[r2SCAN+rVV10] Sc6Se2S3 in C2/m, No. 12: incompressibility = 89 GPa
[the study of a defect (r2SCAN, against HSE06's band edges)] Al2GeTe in I-42d, No. 122, As at the Te position: defect formation enthalpy at mid-gap EF under the growth conditions most favourable to the defect = 0.26 eV